First-principles data

PET-OMAD-S (machine-learned potential) run on Cs₂SiH₆ (#225) finished: arithmetic mean of the Voigt and Reuss shear moduli = 8.01 GPa, VRH Young's modulus = 20.65 GPa, elastic modulus C11 = 26.15 GPa, elastic modulus C12 = 11.30 GPa, elastic modulus C44 = 8.43 GPa, isotropic Poisson ratio (VRH) = 0.288
SevenNet-0 (machine-learned potential) run on Ti₂VPd₁₂ (#87) finished: arithmetic mean of the Voigt and Reuss shear moduli = 30.57 GPa, VRH Young's modulus = 86.67 GPa, elastic modulus C11 = 204.9 GPa, elastic modulus C12 = 146.4 GPa, elastic modulus C13 = 171.8 GPa, elastic modulus C33 = 183.2 GPa
EAM (force field) run on FeAg₈ (#139) finished: arithmetic mean of the Voigt and Reuss shear moduli = 37.26 GPa, VRH Young's modulus = 101.0 GPa, elastic modulus C11 = 175.4 GPa, elastic modulus C12 = 68.84 GPa, elastic modulus C13 = 102.1 GPa, elastic modulus C33 = 145.4 GPa
MACE-MPA-0 (machine-learned potential) run on ScNiC₂ (#38) finished: arithmetic mean of the Voigt and Reuss shear moduli = 96.32 GPa, VRH Young's modulus = 241.7 GPa, isotropic Poisson ratio (VRH) = 0.255, polycrystalline longitudinal elastic wave velocity vl = 7.693 km/s, polycrystalline transverse sound velocity = 4.413 km/s, θD^el = 662.0 K
MACE-MPA-0 (machine-learned potential) run on TaW2Ti4Cu2 (C2/m) finished: arithmetic mean of the Voigt and Reuss shear moduli = 36.81 GPa, VRH Young's modulus = 102.1 GPa, isotropic Poisson ratio (VRH) = 0.387, polycrystalline longitudinal elastic wave velocity vl = 4.400 km/s, polycrystalline transverse sound velocity = 1.892 km/s, θD^el = 255.0 K
r²SCAN run on LiVPtZn (#216) finished: arithmetic mean of the Voigt and Reuss shear moduli = 71.02 GPa, VRH Young's modulus = 185.1 GPa, elastic modulus C11 = 200.1 GPa, elastic modulus C12 = 134.5 GPa, elastic modulus C44 = 118.3 GPa
PET-MAD-S 1.6 (machine-learned potential) run on AgCd₆Sn (#123) finished: arithmetic mean of the Voigt and Reuss shear moduli = 8.04 GPa, VRH Young's modulus = 23.03 GPa, elastic modulus C11 = 82.73 GPa, elastic modulus C12 = 45.30 GPa, elastic modulus C13 = 43.15 GPa, elastic modulus C33 = 81.87 GPa
PET-OMat-S (machine-learned potential) run on MoTiSn₂Se₈ (#12) finished: arithmetic mean of the Voigt and Reuss shear moduli = 15.90 GPa, VRH Young's modulus = 39.97 GPa, isotropic Poisson ratio (VRH) = 0.257, polycrystalline longitudinal elastic wave velocity vl = 3.023 km/s, polycrystalline transverse sound velocity = 1.729 km/s, θD^el = 192.2 K
LDA run on CdHg3S3Te (R3m) finished: arithmetic mean of the Voigt and Reuss shear moduli = 12.98 GPa, VRH Young's modulus = 36.37 GPa, elastic modulus C11 = 80.70 GPa, elastic modulus C12 = 51.88 GPa, elastic modulus C13 = 48.76 GPa, elastic modulus C33 = 87.92 GPa
EAM (force field) run on Fe₄Pd₄Pt₅ (#87) finished: arithmetic mean of the Voigt and Reuss shear moduli = 67.26 GPa, VRH Young's modulus = 184.3 GPa, elastic modulus C11 = 291.1 GPa, elastic modulus C12 = 200.7 GPa, elastic modulus C13 = 210.9 GPa, elastic modulus C33 = 300.7 GPa
MACE-MPA-0 (machine-learned potential) run on La₄InGaN₂ (#187) finished: arithmetic mean of the Voigt and Reuss shear moduli = 20.17 GPa, VRH Young's modulus = 53.46 GPa, elastic modulus C11 = 71.04 GPa, elastic modulus C12 = 39.24 GPa, elastic modulus C13 = 37.73 GPa, elastic modulus C33 = 89.52 GPa
PET-OMat-S (machine-learned potential) run on HfTiVN₄ (#36) finished: arithmetic mean of the Voigt and Reuss shear moduli = 145.9 GPa, VRH Young's modulus = 351.1 GPa, isotropic Poisson ratio (VRH) = 0.204, polycrystalline longitudinal elastic wave velocity vl = 7.084 km/s, polycrystalline transverse sound velocity = 4.322 km/s, θD^el = 656.9 K
LDA+SOC run on CsKCa₂Bi₂ (#99) finished: arithmetic mean of the Voigt and Reuss shear moduli = 8.12 GPa, VRH Young's modulus = 21.37 GPa, elastic modulus C11 = 36.96 GPa, elastic modulus C12 = 6.78 GPa, elastic modulus C13 = 14.17 GPa
SevenNet-l3i5 (machine-learned potential) run on Ru₂NiPtSi₂ (#123) finished: arithmetic mean of the Voigt and Reuss shear moduli = 52.71 GPa, VRH Young's modulus = 147.9 GPa, elastic modulus C11 = 305.6 GPa, elastic modulus C12 = 225.6 GPa, elastic modulus C13 = 224.7 GPa, elastic modulus C33 = 340.8 GPa
PET-MAD-S 1.6 (machine-learned potential) run on MgHg₂WN₄ (#121) finished: arithmetic mean of the Voigt and Reuss shear moduli = 35.58 GPa, VRH Young's modulus = 96.17 GPa, elastic modulus C11 = 144.9 GPa, elastic modulus C12 = 87.58 GPa, elastic modulus C13 = 89.71 GPa, elastic modulus C33 = 147.8 GPa
PET-OMat-S (machine-learned potential) run on Sc4MnPd2Zn (R-3m) finished: arithmetic mean of the Voigt and Reuss shear moduli = 33.88 GPa, VRH Young's modulus = 90.03 GPa, elastic modulus C11 = 137.2 GPa, elastic modulus C12 = 69.44 GPa, elastic modulus C13 = 58.76 GPa, elastic modulus C33 = 140.2 GPa